DFT results

r²SCAN+rVV10 shifted to the HSE06 gap predicts that trigonal HgInTeI in #156 has a computed absorption onset relative to the band gap of 0.13 eV, an optical absorption edge at 10 μm⁻¹ (direct transitions only) of 2.50 eV, a direct absorption coefficient at 589 nm of 2.3 per μm and a theoretical maximum power conversion efficiency of a 0.5 μm thick solar cell from direct absorption of 26.5 %.
r²SCAN+rVV10 shifted to the HSE06 gap predicts that hexagonal magnesium telluride in #194 has a computed absorption onset relative to the band gap of 1.28 eV, an optical absorption edge at 10 μm⁻¹ (direct transitions only) of 3.07 eV, a direct absorption coefficient at 589 nm of 0.00 per μm and a theoretical maximum power conversion efficiency of a 0.5 μm thick solar cell from direct absorption of 4.5 %.
r²SCAN shifted to the HSE06 gap gives rhombohedral Rb2Pu3TiO12 in #166 a computed absorption onset relative to the band gap of 0.02 eV, an optical absorption edge at 10 μm⁻¹ (direct transitions only) of 2.28 eV, a direct absorption coefficient at 589 nm of 0.00 per μm and a theoretical maximum power conversion efficiency of a 0.5 μm thick solar cell from direct absorption of 16.6 %.
r²SCAN shifted to the HSE06 gap gives Ag3(AsO4)2 in P1 a computed absorption onset relative to the band gap of 0.14 eV, an optical absorption edge at 10 μm⁻¹ (direct transitions only) of 1.90 eV, a direct absorption coefficient at 589 nm of 56 per μm and a theoretical maximum power conversion efficiency of a 0.5 μm thick solar cell from direct absorption of 24.1 %.
r²SCAN+rVV10 shifted to the HSE06 gap gives trigonal WMo2Se2S4 in #156 a computed absorption onset relative to the band gap of 0.78 eV, an optical absorption edge at 10 μm⁻¹ (direct transitions only) of 2.16 eV and a theoretical maximum power conversion efficiency of a 0.5 μm thick solar cell from direct absorption of 13.4 %.
r²SCAN shifted to the HSE06 gap gives monoclinic europium orthosilicate a computed absorption onset relative to the band gap of 0.49 eV, an optical absorption edge at 10 μm⁻¹ (direct transitions only) of 3.33 eV, a direct absorption coefficient at 589 nm of 0.00 per μm and a theoretical maximum power conversion efficiency of a 0.5 μm thick solar cell from direct absorption of 6.3 %.
r²SCAN+rVV10 shifted to the HSE06 gap predicts that tetragonal BaMnS2 in #129 has a computed absorption onset relative to the band gap of 0.39 eV, an optical absorption edge at 10 μm⁻¹ (direct transitions only) of 3.02 eV, a direct absorption coefficient at 589 nm of 0.12 per μm and a theoretical maximum power conversion efficiency of a 0.5 μm thick solar cell from direct absorption of 13.4 %.
r²SCAN+rVV10 shifted to the HSE06 gap predicts that RbCoZrSe3 in P21/m has a computed absorption onset relative to the band gap of 0.16 eV, an optical absorption edge at 10 μm⁻¹ (direct transitions only) of 1.76 eV, a direct absorption coefficient at 589 nm of 10 per μm and a theoretical maximum power conversion efficiency of a 0.5 μm thick solar cell from direct absorption of 26.5 %.
r²SCAN shifted to the HSE06 gap gives rhombohedral HfH2Se in #160 a computed absorption onset relative to the band gap of 0.17 eV, an optical absorption edge at 10 μm⁻¹ (direct transitions only) of 1.42 eV, a direct absorption coefficient at 589 nm of 28 per μm and a theoretical maximum power conversion efficiency of a 0.5 μm thick solar cell from direct absorption of 27.9 %.
r²SCAN+rVV10 shifted to the HSE06 gap gives monoclinic CuPSe4 in #15 a computed absorption onset relative to the band gap of 0.12 eV, an optical absorption edge at 10 μm⁻¹ (direct transitions only) of 1.61 eV, a direct absorption coefficient at 589 nm of 33 per μm and a theoretical maximum power conversion efficiency of a 0.5 μm thick solar cell from direct absorption of 29.7 %.
r²SCAN+U shifted to the HSE06 gap gives TiVO3 in R3c a computed absorption onset relative to the band gap of 0.43 eV, an optical absorption edge at 10 μm⁻¹ (direct transitions only) of 1.71 eV, a direct absorption coefficient at 589 nm of 58 per μm and a theoretical maximum power conversion efficiency of a 0.5 μm thick solar cell from direct absorption of 19.1 %.
r²SCAN shifted to the HSE06 gap predicts that tetragonal PrNdS2F2 in #99 (remark: 4f levels left out) has a computed absorption onset relative to the band gap of 0.48 eV, an optical absorption edge at 10 μm⁻¹ (direct transitions only) of 4.54 eV, a direct absorption coefficient at 589 nm of 0.00 per μm and a theoretical maximum power conversion efficiency of a 0.5 μm thick solar cell from direct absorption of 9.5 %.
r²SCAN+rVV10 shifted to the HSE06 gap predicts that ScPSe2S2 in P-1 has a computed absorption onset relative to the band gap of 0.33 eV, an optical absorption edge at 10 μm⁻¹ (direct transitions only) of 3.28 eV, a direct absorption coefficient at 589 nm of 0.00 per μm and a theoretical maximum power conversion efficiency of a 0.5 μm thick solar cell from direct absorption of 10.9 %.
r²SCAN+rVV10 shifted to the HSE06 gap predicts that Cs2LiNbSe4 in Fddd has a computed absorption onset relative to the band gap of 0.25 eV, an optical absorption edge at 10 μm⁻¹ (direct transitions only) of 3.33 eV, a direct absorption coefficient at 589 nm of 0.00 per μm and a theoretical maximum power conversion efficiency of a 0.5 μm thick solar cell from direct absorption of 6.3 %.
r²SCAN+rVV10 shifted to the HSE06 gap gives rhombohedral BaCaAsI in #160 a computed absorption onset relative to the band gap of 0.19 eV, an optical absorption edge at 10 μm⁻¹ (direct transitions only) of 2.52 eV, a direct absorption coefficient at 589 nm of 0.00 per μm and a theoretical maximum power conversion efficiency of a 0.5 μm thick solar cell from direct absorption of 17.0 %.
r²SCAN shifted to the HSE06 gap predicts that monoclinic Hf2Pt2SnGe in #6 has a computed absorption onset relative to the band gap of 0.62 eV, an optical absorption edge at 10 μm⁻¹ (direct transitions only) of 2.37 eV, a direct absorption coefficient at 589 nm of 3.5 per μm and a theoretical maximum power conversion efficiency of a 0.5 μm thick solar cell from direct absorption of 15.9 %.
r²SCAN+rVV10 shifted to the HSE06 gap predicts that Na2In2Te3S in C2 has a computed absorption onset relative to the band gap of 0.12 eV, an optical absorption edge at 10 μm⁻¹ (direct transitions only) of 2.98 eV, a direct absorption coefficient at 589 nm of 0.00 per μm and a theoretical maximum power conversion efficiency of a 0.5 μm thick solar cell from direct absorption of 14.4 %.
r²SCAN+U shifted to the HSE06 gap gives monoclinic Li4FeSnO6 in #5 a computed absorption onset relative to the band gap of 0.22 eV, an optical absorption edge at 10 μm⁻¹ (direct transitions only) of 1.88 eV, a direct absorption coefficient at 589 nm of 0.81 per μm and a theoretical maximum power conversion efficiency of a 0.5 μm thick solar cell from direct absorption of 15.0 %.
r²SCAN shifted to the HSE06 gap gives monoclinic LiRhF5 in #15 a computed absorption onset relative to the band gap of 0.02 eV, an optical absorption edge at 10 μm⁻¹ (direct transitions only) of 3.87 eV, a direct absorption coefficient at 589 nm of 0.00 per μm and a theoretical maximum power conversion efficiency of a 0.5 μm thick solar cell from direct absorption of 11.3 %.
r²SCAN+rVV10 shifted to the HSE06 gap predicts that monoclinic Cs2ReO2S2 in #15 has a computed absorption onset relative to the band gap of 0.10 eV, an optical absorption edge at 10 μm⁻¹ (direct transitions only) of 1.98 eV and a theoretical maximum power conversion efficiency of a 0.5 μm thick solar cell from direct absorption of 14.4 %.
r²SCAN+U shifted to the HSE06 gap gives CrHfVO6 in P42nm a computed absorption onset relative to the band gap of 0.21 eV, an optical absorption edge at 10 μm⁻¹ (direct transitions only) of 2.57 eV, a direct absorption coefficient at 589 nm of 0.00 per μm and a theoretical maximum power conversion efficiency of a 0.5 μm thick solar cell from direct absorption of 16.5 %.
r²SCAN+U shifted to the HSE06 gap predicts that tetragonal BaTi8O16 in #82 has a computed absorption onset relative to the band gap of 0.05 eV, an optical absorption edge at 10 μm⁻¹ (direct transitions only) of 1.46 eV, a direct absorption coefficient at 589 nm of 12 per μm and a theoretical maximum power conversion efficiency of a 0.5 μm thick solar cell from direct absorption of 29.6 %.
r²SCAN+rVV10 shifted to the HSE06 gap gives rhombohedral Y3Ag4ScS8 in #166 a computed absorption onset relative to the band gap of 0.33 eV, an optical absorption edge at 10 μm⁻¹ (direct transitions only) of 3.29 eV, a direct absorption coefficient at 589 nm of 0.00 per μm and a theoretical maximum power conversion efficiency of a 0.5 μm thick solar cell from direct absorption of 4.4 %.
r²SCAN+rVV10 shifted to the HSE06 gap predicts that rhombohedral Cs4BeSb2 in #166 has a computed absorption onset relative to the band gap of 0.38 eV, an optical absorption edge at 10 μm⁻¹ (direct transitions only) of 2.34 eV, a direct absorption coefficient at 589 nm of 0.84 per μm and a theoretical maximum power conversion efficiency of a 0.5 μm thick solar cell from direct absorption of 16.4 %.
r²SCAN+rVV10 shifted to the HSE06 gap predicts that ZrI2 in Pmn21 has a computed absorption onset relative to the band gap of 0.16 eV, an optical absorption edge at 10 μm⁻¹ (direct transitions only) of 0.97 eV, a direct absorption coefficient at 589 nm of 15 per μm and a theoretical maximum power conversion efficiency of a 0.5 μm thick solar cell from direct absorption of 19.8 %.
r²SCAN+rVV10 shifted to the HSE06 gap predicts that Rh3SBr7 in P3m1 has a computed absorption onset relative to the band gap of 0.09 eV, an optical absorption edge at 10 μm⁻¹ (direct transitions only) of 2.48 eV, a direct absorption coefficient at 589 nm of 0.00 per μm and a theoretical maximum power conversion efficiency of a 0.5 μm thick solar cell from direct absorption of 17.2 %.
r²SCAN+U shifted to the HSE06 gap gives Co2PdRhO6 in R3 a computed absorption onset relative to the band gap of 0.13 eV, an optical absorption edge at 10 μm⁻¹ (direct transitions only) of 1.95 eV, a direct absorption coefficient at 589 nm of 39 per μm and a theoretical maximum power conversion efficiency of a 0.5 μm thick solar cell from direct absorption of 22.5 %.
r²SCAN shifted to the HSE06 gap predicts that monoclinic Sr2CeThN4 in #10 has a computed absorption onset relative to the band gap of 0.17 eV, an optical absorption edge at 10 μm⁻¹ (direct transitions only) of 2.34 eV, a direct absorption coefficient at 589 nm of 3.4 per μm and a theoretical maximum power conversion efficiency of a 0.5 μm thick solar cell from direct absorption of 22.2 %.
r²SCAN+rVV10 shifted to the HSE06 gap predicts that orthorhombic FrFe2Te3 in #63 has a computed absorption onset relative to the band gap of 0.12 eV, an optical absorption edge at 10 μm⁻¹ (direct transitions only) of 1.84 eV, a direct absorption coefficient at 589 nm of 29 per μm and a theoretical maximum power conversion efficiency of a 0.5 μm thick solar cell from direct absorption of 27.8 %.
r²SCAN+rVV10 shifted to the HSE06 gap predicts that K2Mg3GeAs4 in C222 has a computed absorption onset relative to the band gap of 0.41 eV, an optical absorption edge at 10 μm⁻¹ (direct transitions only) of 1.83 eV, a direct absorption coefficient at 589 nm of 9.8 per μm and a theoretical maximum power conversion efficiency of a 0.5 μm thick solar cell from direct absorption of 21.2 %.
r²SCAN+rVV10 shifted to the HSE06 gap predicts that tetragonal ScSeCl in #131 has a computed absorption onset relative to the band gap of 0.84 eV, an optical absorption edge at 10 μm⁻¹ (direct transitions only) of 3.10 eV, a direct absorption coefficient at 589 nm of 0.00 per μm and a theoretical maximum power conversion efficiency of a 0.5 μm thick solar cell from direct absorption of 4.4 %.
r²SCAN+rVV10 shifted to the HSE06 gap predicts that monoclinic Ca5MgTe6 in #12 has a computed absorption onset relative to the band gap of 0.67 eV, an optical absorption edge at 10 μm⁻¹ (direct transitions only) of 3.55 eV, a direct absorption coefficient at 589 nm of 0.00 per μm and a theoretical maximum power conversion efficiency of a 0.5 μm thick solar cell from direct absorption of 3.0 %.